* tetragonal NiIr₂Zn₅ [I4/mmm, No. 139]: r2SCAN plasma frequency 4.38 eV, rms band velocity at the Fermi level 5.74 ×10⁵ m/s, figure of merit ρ0λ 16.0 ×10⁻¹⁶ Ω m², minimum plasma energy ħω_p 3.72 eV, highest plasma frequency ωp in any direction 4.67 eV, ρλ along the most favorable axis 14.0 ×10⁻¹⁶ Ω m²
* ScMg2 [I41/amd]: r2SCAN plasma frequency 2.34 eV, rms band velocity at the Fermi level 2.50 ×10⁵ m/s, figure of merit ρ0λ 25.1 ×10⁻¹⁶ Ω m², minimum plasma energy ħω_p 1.86 eV, highest plasma frequency ωp in any direction 2.54 eV, ρλ along the most favorable axis 21.0 ×10⁻¹⁶ Ω m²
* TiIrSi [Pnma]: r2SCAN plasma frequency 2.47 eV, rms band velocity at the Fermi level 2.07 ×10⁵ m/s, figure of merit ρ0λ 17.9 ×10⁻¹⁶ Ω m², minimum plasma energy ħω_p 2.12 eV, highest plasma frequency ωp in any direction 2.74 eV, ρλ along the most favorable axis 15.1 ×10⁻¹⁶ Ω m²
* hexagonal Co₂VGe [P6₃/mmc, No. 194]: r2SCAN plasma frequency 2.41 eV, rms band velocity at the Fermi level 2.48 ×10⁵ m/s, figure of merit ρ0λ 22.6 ×10⁻¹⁶ Ω m², minimum plasma energy ħω_p 1.65 eV, highest plasma frequency ωp in any direction 2.71 eV, ρλ along the most favorable axis 17.4 ×10⁻¹⁶ Ω m²
* monoclinic MgPt₃Sn₅ [C2/c, No. 15]: r2SCAN plasma frequency 4.64 eV, rms band velocity at the Fermi level 7.44 ×10⁵ m/s, figure of merit ρ0λ 19.0 ×10⁻¹⁶ Ω m², minimum plasma energy ħω_p 4.28 eV, highest plasma frequency ωp in any direction 4.85 eV, ρλ along the most favorable axis 18.0 ×10⁻¹⁶ Ω m²
* trigonal Ba₃PaTi₂O₉ [P3̄m1, No. 164]: r2SCAN plasma frequency 1.54 eV, rms band velocity at the Fermi level 2.34 ×10⁵ m/s, figure of merit ρ0λ 50.5 ×10⁻¹⁶ Ω m², minimum plasma energy ħω_p 0.70 eV, highest plasma frequency ωp in any direction 1.82 eV, ρλ along the most favorable axis 36.3 ×10⁻¹⁶ Ω m²
* tetragonal CaPd₉In₂ [P4/mmm, No. 123]: r2SCAN plasma frequency 3.69 eV, rms band velocity at the Fermi level 3.45 ×10⁵ m/s, figure of merit ρ0λ 15.1 ×10⁻¹⁶ Ω m², minimum plasma energy ħω_p 3.29 eV, highest plasma frequency ωp in any direction 3.87 eV, ρλ along the most favorable axis 14.1 ×10⁻¹⁶ Ω m²
* orthorhombic Ba₃Au₂Ge₂ [Immm, No. 71]: r2SCAN plasma frequency 2.34 eV, rms band velocity at the Fermi level 3.56 ×10⁵ m/s, figure of merit ρ0λ 34.6 ×10⁻¹⁶ Ω m², minimum plasma energy ħω_p 2.00 eV, highest plasma frequency ωp in any direction 2.73 eV, ρλ along the most favorable axis 26.7 ×10⁻¹⁶ Ω m²
* monoclinic Pd₈GaSi₂ [C2/m, No. 12]: r2SCAN plasma frequency 4.98 eV, rms band velocity at the Fermi level 6.09 ×10⁵ m/s, figure of merit ρ0λ 12.7 ×10⁻¹⁶ Ω m², minimum plasma energy ħω_p 4.42 eV, highest plasma frequency ωp in any direction 5.44 eV, ρλ along the most favorable axis 11.2 ×10⁻¹⁶ Ω m²
* tetragonal NiRhPt [I4mm, No. 107]: r2SCAN plasma frequency 6.82 eV, rms band velocity at the Fermi level 5.02 ×10⁵ m/s, figure of merit ρ0λ 6.16 ×10⁻¹⁶ Ω m², minimum plasma energy ħω_p 5.70 eV, highest plasma frequency ωp in any direction 7.32 eV, ρλ along the most favorable axis 5.12 ×10⁻¹⁶ Ω m²
* monoclinic MgPd₂Ag₆ [C2/m, No. 12]: r2SCAN plasma frequency 6.92 eV, rms band velocity at the Fermi level 10.6 ×10⁵ m/s, figure of merit ρ0λ 11.4 ×10⁻¹⁶ Ω m², minimum plasma energy ħω_p 6.68 eV, highest plasma frequency ωp in any direction 7.36 eV, ρλ along the most favorable axis 10.1 ×10⁻¹⁶ Ω m²
* tetragonal BaSrRuO₄ [I4mm, No. 107]: r2SCAN plasma frequency 2.40 eV, rms band velocity at the Fermi level 3.64 ×10⁵ m/s, figure of merit ρ0λ 33.0 ×10⁻¹⁶ Ω m², minimum plasma energy ħω_p 0.51 eV, highest plasma frequency ωp in any direction 2.92 eV, ρλ along the most favorable axis 22.5 ×10⁻¹⁶ Ω m²
* tetragonal ScMnCu₄In₂ [P4/mmm, No. 123]: r2SCAN plasma frequency 4.76 eV, rms band velocity at the Fermi level 6.35 ×10⁵ m/s, figure of merit ρ0λ 14.9 ×10⁻¹⁶ Ω m², minimum plasma energy ħω_p 4.36 eV, highest plasma frequency ωp in any direction 4.95 eV, ρλ along the most favorable axis 14.1 ×10⁻¹⁶ Ω m²
* orthorhombic CaRhIr₂B₂ [Cmmm, No. 65]: r2SCAN plasma frequency 4.09 eV, rms band velocity at the Fermi level 7.06 ×10⁵ m/s, figure of merit ρ0λ 21.4 ×10⁻¹⁶ Ω m², minimum plasma energy ħω_p 3.92 eV, highest plasma frequency ωp in any direction 4.36 eV, ρλ along the most favorable axis 19.1 ×10⁻¹⁶ Ω m²
* orthorhombic Zr₃AlO [Cmcm, No. 63]: r2SCAN plasma frequency 3.59 eV, rms band velocity at the Fermi level 4.22 ×10⁵ m/s, figure of merit ρ0λ 16.6 ×10⁻¹⁶ Ω m², minimum plasma energy ħω_p 1.87 eV, highest plasma frequency ωp in any direction 5.11 eV, ρλ along the most favorable axis 8.36 ×10⁻¹⁶ Ω m²
* tetragonal LaRu₂Ge₂ [I4/mmm, No. 139]: r2SCAN plasma frequency 3.97 eV, rms band velocity at the Fermi level 5.49 ×10⁵ m/s, figure of merit ρ0λ 17.8 ×10⁻¹⁶ Ω m², minimum plasma energy ħω_p 3.13 eV, highest plasma frequency ωp in any direction 5.27 eV, ρλ along the most favorable axis 10.6 ×10⁻¹⁶ Ω m²